DFT results

At the GGA-PBE level, orthorhombic PrCoO$_3$ (remark: 4f levels left out) shows a theoretical VBM–CBM gap of 0.2 eV.
According to r2SCANh, LaYS$_3$ (Pnma, no. 62) has a magnetic moment of 0.0 μ_B/atom.
At the r²SCAN level, ScMnSb2 (P-3m1) shows a density ρ of 6.00 g/cm3, a formation energy with respect to competing phases of 49 meV atom⁻¹, a crystal binding energy relative to isolated atoms of 3.72 eV atom⁻¹ and a density of states at the Fermi level of 0.47 per eV per atom.
According to r²SCAN, ScCo$_3$B$_2$ (P6/mmm, no. 191) (no spin) has a density of states at the Fermi level of 0.518 per eV per atom.